DFT results

[rSCAN] orthorhombic HfTa2NbO8 [Imm2], -3% uniaxial strain along [010]: DOS within ~0.4 eV of EF = 0.303 states/eV per atom